With HSE06+rVV10 on r2SCAN+rVV10 geometries, we obtain for one Sc atom on free-standing monolayer 1T-ZrS2 with two S vacancies, one in each face and as close as they can be (where it lands, in a periodic sheet of 46 atoms) an E_HOMO − E_vac (atom side) of -5.33 eV and an absolute LUMO level on the vacuum scale, atom side of -4.86 eV. Calculations on single V atom on unsupported 1H-phase MoTe₂ monolayer with one substitutional O at an upper-face Te site (landing site when arriving from above, periodic 63-atom sheet) with HSE06+rVV10 on r2SCAN+rVV10 geometries yield an E_HOMO − E_vac (atom side) of -4.37 eV and an absolute LUMO level on the vacuum scale, atom side of -3.71 eV. With HSE06+rVV10 on r2SCAN+rVV10 geometries, we obtain for one Sr atom on free-standing monolayer 1H-WS2 with a vacancy of one W and three of its S neighbours (cut from the upper face) (where it lands from above, in a periodic sheet of 77 atoms) an E_HOMO − E_vac (atom side) of -4.68 eV and an absolute LUMO level on the vacuum scale, atom side of -3.81 eV. With r2SCAN+rVV10, we obtain for lone Sr atom on a substrate-free pristine GaSe single layer (adatom at its adsorption site, supercell with 64 sheet atoms) an E_HOMO − E_vac (atom side) of -3.99 eV and an absolute LUMO level on the vacuum scale, atom side of -2.39 eV. Calculations on one Cd atom on a substrate-free 1T-ZrS₂ single layer with an isolated S vacancy in the upper atomic plane of S (landing site when arriving from above, periodic 47-atom sheet) with r2SCAN+rVV10 (remark: the spin state depends on the k-mesh) yield an E_HOMO − E_vac (atom side) of -5.00 eV and an absolute LUMO level on the vacuum scale, atom side of -4.91 eV. With HSE06+rVV10 on r2SCAN+rVV10 geometries, we obtain for one Zr atom on a substrate-free 1T-PtS₂ single layer with an isolated S vacancy in the upper atomic plane of S (landing site when arriving from above, periodic 47-atom sheet) an E_HOMO − E_vac (atom side) of -6.34 eV and an absolute LUMO level on the vacuum scale, atom side of -3.95 eV.